Computed values

| compound | space group | system | theory | remark | result |
|---|---|---|---|---|---|
| NaCuI2 | No. 123 | - | GGA-PBE | without LO-TO splitting | highest phonon wavenumber at q = 0 (without LO–TO splitting) 176 cm^-1 |
| Li2NbBiO6 | R-3 | +0.75% biaxial strain in the (0001) plane | SCAN | - | electron effective mass 0.65 mₑ |
| Al3BN4 | No. 215 | under biaxial strain of +3.6% in the (001) plane | GW (G0W0@PBEsol) | - | theoretical minimum direct band gap 4.193 eV |
| SnC2O6 | No. 21 | - | LDA | doubtful | harmonic mean of the directional hole effective masses 2.525 mₑ |
| Pt3SSe5 | P3m1 | +3% biaxial strain in the (0001) plane, other dimensions held | LDA | - | density of states within about 0.2 eV of the Fermi energy 0.239 states/eV per atom; strain energy 26.36 meV atom⁻¹; average in-plane normal stress (+ tensile, − compressive) 6.965 GPa |
| HfZr5N6 | No. 187 | - | r²SCAN | - | unit cell dimension a 3.177 angstrom; unit cell dimension c 16.44 angstrom; density ρ 8.303 g/cm³; mean nearest-neighbour (NN) spacing 2.285 angstrom; shortest center-to-vertex distance in the Zr coordination polyhedron 2.290 angstrom; longest Zr bond length in the first coordination shell 2.303 angstrom |
| Ti2CoNi3Si6 | No. 38 | - | GGA-PBEsol | - | longest Ni bond length in the first coordination shell 2.461 angstrom |
| L11 CuPt | R-3m | - | r²SCAN | - | V/N 13.6 Å³/atom |